Simulation summary

Within r2SCAN+rVV10, Co2Al2S5 in P3m1 is found to have a total magnetic moment per atom of 0.00 μB/atom.
ScSiO2N in Pna21, #33 was studied in HSE06 hybrid DFT, where its theoretical band gap equals 5.25 eV.
Within r2SCAN+rVV10, CuHgPCl in P21/c, #14 is found to have an enthalpy of formation of -0.37 eV per atom.
Within a learned potential, on a structure that the potential relaxed and DFT didn't, CaNi4Be8 in I4/mmm is found to have an equilibrium volume V_0 from ML force field relaxation only (no DFT relaxation) of 10.26 A^3/atom, a MLIP formation energy (MLIP-relaxed structure, no DFT relaxation) of -0.166 eV per atom and a ML-potential decomposition energy (negative if stable, structure relaxed by the potential and not by DFT) of 154 meV/atom.
a (10-10)-oriented Ti5MnSb3 surface in P63/mcm, #193 was studied in r2SCAN meta-GGA, where its specific surface energy equals 1.08 J/m².
Within GGA-PBEsol, Hf3Co2Pd13Sn2 in C2/m, #12 is found to have a mean atomic volume of 15.2 A^3/atom.
Within r2SCAN meta-GGA, zinc-blende MgSe in F-43m is found to have an E(NaCl-type) − E(this structure) of 6 meV/atom.
Within r2SCAN meta-GGA, Ba6Hf3TaMoTcO18 in P63mc is found to have an enthalpy of formation of -3.23 eV per atom.